Calculated properties

| Crystal | Space group | Functional | Result |
|---|---|---|---|
| La3N2Se | P-3m1 | r²SCAN | mean atoms-in-molecules (AIM) basin volume for La 21.3 Å^3; mean atoms-in-molecules (AIM) basin volume for N 17.5 Å^3; mean atoms-in-molecules (AIM) basin volume for Se 30.2 Å^3 |
| SiAs | Cmc21 | r2SCAN+rVV10 | ∂Eg/∂p -163 meV/GPa; theoretical volume deformation potential of the band gap aV 3.95 eV; theoretical change in the smallest direct energy gap per unit volumetric strain 2.69 eV; incompressibility K 24.2 GPa |
| Sc6Au5Ga | Cmmm | r²SCAN | CIELAB lightness L* 68; a* coordinate in CIELAB color space 7; yellowness (b*) 3; chroma (C*ab) 7 |
| C5H12MgN2O9 | P-1 | r2SCAN+rVV10 | mean atoms-in-molecules (AIM) basin volume for N 13.1 Å^3; mean atoms-in-molecules (AIM) basin volume for H 2.2 Å^3; mean atoms-in-molecules (AIM) basin volume for Mg 4.6 Å^3; mean atoms-in-molecules (AIM) basin volume for C 6.6 Å^3; mean atoms-in-molecules (AIM) basin volume for O 17.2 Å^3 |
| Sr2C3 | Fdd2 | r²SCAN | number of 2p electrons per carbon atom in filled states 3.5; barycentre of the filled part of the C 2p band referenced to the valence band edge Ev -3.64 eV |
| Pr3Zn11 | Immm | r²SCAN | Re(ε) at 633 nm -5.9; imaginary permittivity ε″ at 633 nm 23 |
| Li3Ce2PaSe6 | C2/m | r²SCAN | distance between the nearest lithium and selenium atoms 2.83 Å; distance between the nearest protactinium and selenium atoms 2.91 Å; distance between the nearest cerium and selenium atoms 2.99 Å |
| GeOF2 | C2/m | r2SCAN+rVV10 | conduction-band effective mass 0.52 m_0 |